{"compound": "monoclinic La4SeS3Cl4", "space_group": "Pm", "method": "DFT-r2SCAN", "mass density [g cm⁻³]": 4.949, "⟨d_NN⟩ [Å]": 2.927, "lattice parameter along the a axis [Å]": 7.501, "lattice parameter b [Å]": 4.315, "length of lattice vector c [Å]": 9.044, "∠(a, c) of the conventional cell [degrees]": 90.18}
{"compound": "rhombohedral Al5P2As2Sb", "space_group": "R3m", "method": "DFT-r2SCAN", "average volume per atom [Å³/atom]": 23.1}
{"compound": "tetragonal ScSb2", "space_group": "I4/mcm", "method": "MACE-MPA-0 (machine-learned potential)", "bulk modulus B_0 [GPa]": 71}
{"compound": "monoclinic In2SnGeTe4", "space_group": "P2/m", "method": "DFT-PBEsol", "average volume per atom [Å³/atom]": 28.8}
{"compound": "NbRuIrCo", "space_group": "Pmmm", "method": "SevenNet-l3i5 (machine-learned potential)", "remark": "without LO-TO splitting", "ω_max(Γ) [cm^-1]": 212}
{"compound": "LaPdAs", "space_group": "P63/mmc", "method": "DFT (LDA)", "calculated band-gap energy [eV]": 0.00}
{"compound": "HfNiSi", "space_group": "I4/mmm", "method": "DFT-r2SCAN", "room-temperature resistivity [μΩ·cm]": 19.1}
{"compound": "monoclinic K2NaGaI4", "space_group": "P2/m", "method": "DFT-PBEsol", "static dielectric constant κ": 9.3}
{"compound": "4H-SnS2", "space_group": "P63mc", "method": "PBEsol+D3", "calculated minimum direct band gap [eV]": 1.333, "measured": "SnS2 (CdI2 type, P-3m1): smallest direct gap = 2.88 eV (single crystal, forbidden direct transitions, optical absorption)"}
{"compound": "rhombohedral FePtF6", "space_group": "R-3", "method": "DFT-r2SCAN", "remark": "doubtful: two programs disagree under PBEsol", "⟨d_NN⟩ [Å]": 1.962, "lattice parameter along the a axis [Å]": 5.046, "average distance from the Fe site to its 6 nearest neighbors [Å]": 1.954}
{"compound": "hexagonal CaPt3B2", "space_group": "P6/mmm", "method": "DFT-PBEsol", "remark": "without LO-TO splitting", "ω_max(Γ) [cm^-1]": 574}
{"compound": "cubic MgPo", "space_group": "F-43m", "method": "SOGGA11", "remark": "without LO-TO splitting", "ω_max(Γ) [cm^-1]": 211}